HSE06 gives Pd substituting for Zn in wurtzite ZnO in P63mc (1 in 18) (remark: doubtful: it includes the strain energy of another functional's geometry) a substitution energy of 4.4 eV.

HISS gives the ilmenite-type zinc metatitanate (10-11) surface (d_slab = 4.2 Å) a theoretical energy gap of 5.5 eV. As measured, bulk ZnTiO3 (R-3) has a band gap of 3.06 eV.

r2SCAN predicts that a neutral Li vacancy defect (site 1 of 2) in Cs2GaLi3O4 in #72 (simulation box of 40 atoms) has a total spin magnetic moment of the cell of 1 μB and a max. atomic spin moment ms of 0.107 μB.

PBEsol gives a slab cut parallel to the (010) plane of Ag5AlLa6 (roughly 8 Å in thickness, a {110} face of the cubic parent, outermost silver substituted with zinc) an E_vac − EF of 3.1 eV.

r2SCAN+rVV10 predicts that the Al3Rh (0001) surface in #194 (d_slab = 7.7 Å) has a density of states within about 0.2 eV of the Fermi energy of 0.565 states/eV per atom.

PET-OMAD-S (machine-learned potential) predicts that AuCuSi2Y in #119 has a lowest optical phonon frequency at Γ (imaginary shown as negative) of 87.81 1/cm.

PBEsol predicts that In replacing Ge in ordered RuGe0.25Si0.75 in #123 (1-in-4 replacement) has a density of states within about 0.4 eV of the Fermi energy of 0.221 states/eV per atom.

r2SCAN predicts that the neutral Si self-interstitial in As4SiSnZn2 in #121 (simulation box of 32 atoms) (remark: doubtful: the cell, or its vacuum, may be too small for this result) has a maximum atomic displacement in the host lattice of 1.417 Å.

MS1 predicts that the MgS3SeZn3 (11-20) surface in #156 (d_slab = 7.8 Å) has an electron affinity (EA) of 3.2 eV.

HSE06+D3 gives Bi6S4Se2Te3 in #8 a mass density of 7.224 g/cc, a mean nearest-neighbor separation of 2.893 Å, a lattice parameter a of 7.186 Å, a b of 12.45 Å, a cell length c of 10.16 Å and an angle β between the conventional lattice vectors a and c of 103.6 deg.

r2SCAN+SOC predicts that the IrTe5 (010) surface in #12 (d_slab = 10.2 Å) has a theoretical energy gap of 0.0 eV.

mBEEF predicts that the neutral H interstitial in Cr2Si3Ti3 in #193 (simulation box of 32 atoms) (remark: doubtful: the average over energy may be far from the value at the Fermi level itself, and can even change the other way) has a density of states within about 0.4 eV of the Fermi energy of 0.716 states/eV per atom.

r2SCAN+SOC gives Cu2I6Rh in #148 (remark: doubtful: it includes the strain energy of another functional's geometry) a formation enthalpy of -0.4 eV atom⁻¹.

HSE06 predicts that GaSe2Y3 in #71 has a density of states within about 0.2 eV of the Fermi energy of 0.172 states/eV per atom.

HSE06 predicts that the (001) surface of Ca5Au2 in C2/c (11.4 Å film) has an E_vac − EF of 2.9 eV.

PBEsol gives pyrite-type rhodium(IV) oxide a V/N of 9 Å3/atom.

r2SCAN predicts that TaP in P21/m (remark: doubtful: the differences between the cells may be largely numerical noise or rounding) has a V/N of 16 Å3/atom.

r2SCAN+D3(BJ)-ATM gives a neutral N vacancy defect (site 2 of 8) in Ge3In2N8Zn3 in #6 (pure-element reservoirs, 32-atom supercell) (remark: doubtful: it includes the strain energy of another functional's geometry) a defect formation energy of 3.1 eV.

HSE06 gives the (100) surface of La2OSe2 in Cmc21 (6.2 Å film) a mean nearest-neighbor separation of 2.515 Å, a distance between the top and bottom atomic planes of the slab of 5.851 Å and a closest atom–atom distance of 2.144 Å.

PET-MAD-S 1.6+D3(BJ) (machine-learned potential) gives the (100) surface of Cs2MgSnTe4 in I-42m (9.0 Å film) a surface energy σ of 0.3 J m⁻².

PBEsol gives Co4GeSiSn2Zn4 in #44 a formation enthalpy of -0.1 eV atom⁻¹.

HLE16 gives a neutral In-on-As antisite (site 2 of 3) in InAl4As3Sb2 in Cm (30-atom cell) (remark: doubtful) a total spin magnetic moment of the cell of 2.001 μB.

r2SCAN+rVV10 predicts that Y6In2O in Fm-3m has a density of states within about 0.4 eV of the Fermi energy of 0.859 states/eV per atom.

r2SCAN+rVV10 predicts that Co replacing Fe in a sheet of F6FeY (25% Co-doped) has an ionization energy of 8.4 eV.